clean W(110), reaction [C5H14NSi]* + HfCp(NMe2)3 → NMe2* + [C5H14NSi]Hf(C5H5)(NMe2)2* (HfCp(NMe2)3 = (cyclopentadienyl)tris(dimethylamido)hafnium) at a full inhibitor layer of (dimethylamino)trimethylsilane (bound by SiMe3(NMe2) → SiC5H14N* + ½ H2; 2.0 per nm²), 1.48 nm² periodic slab, gas held at 10 Pa by transition-state theory on r2SCAN+rVV10 (remark: not checked against measurements; from a constrained structure, not a true saddle; the final products' energy is unknown; with estimated vibrations) -> log10 of the site-normalized net reaction rate in s⁻¹ at 150 °C, with competing channels neglected -36.1, log10 of the site-normalized net reaction rate in s⁻¹ at 250 °C, with competing channels neglected -30.6, log10 of the site-normalized net reaction rate in s⁻¹ at 350 °C, with competing channels neglected -26.8
a-SiO₂ with an OH site density of 4.1 sites/nm², reaction MoOF4 → MoOF3* + F* at a full inhibitor layer of (dimethylamino)trimethylsilane (bound by SiMe3(NMe2) + H* → SiC3H9* + C2H7N; 2.8 per nm²), less one molecule per cell,, 1.45 nm² periodic slab, gas held at 10 Pa by transition-state theory on rev-vdW-DF2//r2SCAN+rVV10 (remark: not checked against measurements; an unconfirmed saddle; one patch of a glass that a learned potential made; the product can fall back, so it assumes a further step that takes 1 s; the slab has a lower form; with estimated vibrations) -> log10 of the site-normalized net reaction rate in s⁻¹ at 250 °C, with competing channels neglected -8.7, log10 of the site-normalized net reaction rate in s⁻¹ at 400 °C, with competing channels neglected -9.9, log10 of the site-normalized net reaction rate in s⁻¹ at 550 °C, with competing channels neglected -10.6